Computed values

When F5 Fr2 Nb1 O1 (space group I4mm, no. 107) (uniaxially strained by -3% along [100]) is calculated with PBEsol, the static dielectric constant ε0 is 7.5. When Au2 Mg1 Mn1 N2 Ni4 (space group I4/mmm, no. 139) (biaxial ε∥ = -2%, (100) plane) is calculated with PBEsol+DMFT (remark: not the ground state), the max. long-lived d moment (PM state) is 3.385 μB and the maximum equal-time d-shell moment is 3.571 μB. We ran r²SCAN+rVV10 on Hf1 Mo1 Ni1 Si2 (space group I-4m2, no. 119) and found that its density of states within about 0.2 eV of the Fermi energy is 0.610 states/eV per atom. When Al4 N1 P3 (space group P-4m2, no. 115) (lattice fixed to that of Ga4NP3) is calculated with GW (G0W0@r²SCAN), the computed Eg is 2.05 eV. We ran PBEsol on Pt2 Sr1 Zr1 (space group P4/mmm, no. 123) and found that its lowest zone-centre optic mode frequency (negative when imaginary) is 73.14 cm⁻¹. Measurements on CrCl3 (phase not stated) find a band gap of 3.0 eV (bulk). We ran r2SCAN on CrCl3 (space group R-3c) and found that its computed Eg is 1.75 eV. We ran HISS on Cd1 Hg5 S4 Te2 (space group P3m1, no. 156) (uniaxially strained by +1% along [11-20]) and found that its strain energy Es is 0.172 meV/atom and its applied uniaxial stress (σ > 0 for tension) is 0.466 GPa. When Al1 Au1 La1 Pt1 (space group R3m, no. 160) is calculated with HSE06 (remark: doubtful: it includes the strain energy of another functional's geometry), the formation enthalpy is -1.00 eV atom⁻¹. We ran HSE06 on Al2 As3 P1 Sr3 (space group C2, no. 5) and found that its computed smallest valence-to-conduction band gap at the same k-point is 1.871 eV. We ran HSE06 on Ge1 Hf1 (space group P6_3/mmc, no. 194) (input structure: wurtzite (B4)) (remark: doubtful: it includes the strain energy of another functional's geometry) and found that its formation enthalpy is -0.28 eV atom⁻¹. When unstrained Mn3ZnC (cubic, Pm-3m) is measured, the ordered moment is 1.6 μB (for Mn, ferromagnetic cubic phase, between 233 K and 380 K). We ran BLYP on Mn3ZnC (space group Pm-3m) (-1.2% biaxial strain in the (110) plane) and found that its density of states within about 0.2 eV of the Fermi energy is 0.598 states/eV per atom, its spin polarization around the Fermi energy is -61.35 % and its maximum local spin moment is 2.465 μB. When SbInSe3 (space group R3c) is calculated with PBEsol, the bulk elastic modulus is 43 GPa. When Pt2 Sc1 Zn1 (space group I4/mmm, no. 139) is calculated with HSE06 (remark: without LO-TO splitting), the highest phonon wavenumber at q = 0 (without LO–TO splitting) is 273 cm⁻¹. We ran PET-MAD-S 1.6+D3(BJ) (machine-learned potential) on Au1 H5 Rb2 (space group I4mm, no. 107) (biaxial ε∥ = +1.2%, (001) plane) (remark: without LO-TO splitting) and found that its highest phonon wavenumber at q = 0 (without LO–TO splitting) is 2142 cm⁻¹. We ran AM05 on RhNiSi2 (space group P4mm) and found that its formation enthalpy is -0.71 eV atom⁻¹. When B1 Cu2 Ga1 S4 (space group I-4, no. 82) is calculated with PBEsol, the lowest zone-centre optic mode frequency (negative when imaginary) is 88.62 cm⁻¹, the ε∞ (isotropic average) is 8.588, the long-wavelength refractive index n∞ averaged over polarisation directions is 2.931 and the optical birefringence (extraordinary minus ordinary) is 0.000. We ran LDA on Ba2 Cu1 Mg1 (space group R3m, no. 160) (lattice fixed to that of Ba2MgPd) and found that its density of states within about 0.2 eV of the Fermi energy is 0.861 states/eV per atom and its mean Fermi velocity ⟨vF⟩ is 3.680 10⁵ m/s. When Al1 In2 (space group C2/m, no. 12) (lattice fixed to that of In2Sn) is calculated with HSE06 (remark: doubtful: it relaxed to a cell whose proportions differ from the given one's by over 8%), the density of states within about 0.2 eV of the Fermi energy is 0.514 states/eV per atom. When La2 Pt1 Si2 Zn1 (space group P-6m2, no. 187) is calculated with PBEsol, the average volume per atom is 21.8 Å^3/atom. When C1 Zn3 (space group R-3m, no. 166) is calculated with PET-OMat-S (machine-learned potential) (remark: without LO-TO splitting), the highest phonon wavenumber at q = 0 (without LO–TO splitting) is 385 cm⁻¹. We ran HISS on Ti2 W1 (space group I4/mmm, no. 139) (biaxial ε∥ = +3%, (001) plane) (remark: without LO-TO splitting) and found that its highest phonon wavenumber at q = 0 (without LO–TO splitting) is 310 cm⁻¹. When Au1 V2 (space group C2/m, no. 12) (uniaxially strained by -0.8% along [001]) is calculated with HSE06, the average volume per atom is 14.5 Å^3/atom. We ran PBEsol on Cd2 Hg1 Te4 Zn1 (space group P-4m2, no. 115) (remark: doubtful: the gap is so narrow that the bands may be inverted) and found that its me* is 0.03 m₀. When Al2 Cu1 Pt1 (space group P-6m2, no. 187) is calculated with MACE-MPA-0 (machine-learned potential), the lowest zone-centre optic mode frequency (negative when imaginary) is 82.36 cm⁻¹.